DFT results

Compound & Space group & Case & Method & Result \\
\hline
rhombohedral InGaSeTe & R3m & 2D slab, 1-layer & PBE+D3(BJ) & mean distance to the nearest neighbour 2.635 Å; height between the outermost atoms 5.240 Å; lattice constant a 4.031 Å \\
(111)-oriented Cu surface & - & 16.5 Å thin film & PBEsol & mean distance to the nearest neighbour 2.511 Å; distance between the film's outermost nuclei 14.35 Å; shortest distance between two atoms 2.507 Å \\
Na2CuInP2 & P-4m2 & (001) surface, 21.3 Å film & PBE & mean distance to the nearest neighbour 2.736 Å; distance between the film's outermost nuclei 19.18 Å; shortest distance between two atoms 2.586 Å \\
AlN & - & slab cut parallel to the (11$\bar{2}$0) plane, roughly 11 Å in thickness, outermost Al sites occupied by Sc & PBE & mean distance to the nearest neighbour 1.920 Å; height between the outermost atoms 9.778 Å; distance from a replaced site to the nearest atom of the rest of the film 2.035 Å \\
(100)-oriented tetragonal In$_2$AlSb$_3$ surface & I$\bar{4}$m2 & 6.9 Å thin film & r2SCAN & mean distance to the nearest neighbour 2.761 Å; distance between the film's outermost nuclei 5.199 Å; shortest distance between two atoms 2.666 Å \\
(11$\bar{2}$0)-oriented trigonal GaAlAsSb surface & P3m1 & 4.2 Å thin film & r2SCAN & mean distance to the nearest neighbour 2.449 Å; distance between the film's outermost nuclei 2.858 Å; shortest distance between two atoms 2.396 Å \\
(11$\bar{2}$0)-oriented rhombohedral PbCdSeTe surface & R3m & 8.7 Å thin film & PBE & mean distance to the nearest neighbour 2.703 Å; distance between the film's outermost nuclei 7.909 Å; shortest distance between two atoms 2.576 Å \\
W2MoSi6 & Fmmm & (100) surface, 9.1 Å film & r2SCAN & mean distance to the nearest neighbour 2.520 Å; distance between the film's outermost nuclei 6.870 Å; shortest distance between two atoms 2.489 Å \\
(0001)-oriented hexagonal AuAg$_3$ surface & P6$_3$/mmc & 9.4 Å thin film & PBEsol & mean distance to the nearest neighbour 2.857 Å; distance between the film's outermost nuclei 7.022 Å; shortest distance between two atoms 2.856 Å \\
(100)-oriented orthorhombic Nb$_2$CN surface & Imm2 & 6.0 Å thin film & PBE & mean distance to the nearest neighbour 2.115 Å; distance between the film's outermost nuclei 4.271 Å; shortest distance between two atoms 2.026 Å \\
monoclinic NbSnS$_4$ & P2/m & 2D slab, 2-layer & PBE+D3(BJ) & mean distance to the nearest neighbour 2.475 Å; height between the outermost atoms 8.616 Å; mean spacing of the layers 5.648 Å \\
(100)-oriented tetragonal LiSbTe$_2$ surface & P$\bar{4}$2$_1$m & 14.6 Å thin film & PBEsol & mean distance to the nearest neighbour 2.881 Å; distance between the film's outermost nuclei 13.32 Å; shortest distance between two atoms 2.826 Å \\
CsI & - & slab cut parallel to the (110) plane, roughly 11 Å in thickness, outermost Cs sites occupied by K & PBE & mean distance to the nearest neighbour 3.611 Å; height between the outermost atoms 7.894 Å; distance from a replaced site to the nearest atom of the rest of the film 3.484 Å \\
SrCaPBr & P4/mmm & (110) surface, 6.1 Å film & PBEsol & mean distance to the nearest neighbour 2.924 Å; distance between the film's outermost nuclei 3.257 Å; shortest distance between two atoms 2.922 Å \\
(010)-oriented monoclinic ordered GaAs$_{0.25}$Sb$_{0.75}$ surface & Cm & 6.4 Å thin film & r2SCAN & mean distance to the nearest neighbour 2.550 Å; distance between the film's outermost nuclei 4.894 Å; shortest distance between two atoms 2.429 Å \\
Sc3Al2N5 & C2/m & (100) surface, 8.8 Å film & r2SCAN & mean distance to the nearest neighbour 2.001 Å; distance between the film's outermost nuclei 7.613 Å; shortest distance between two atoms 1.856 Å \\